| Compound | Space group | Theory | Mean Re-site bond distance (CN = 6) [Å] |
|---|---|---|---|
| W₂Re₂Se₇Te | Pm | r²SCAN+D3(BJ) | 2.550 |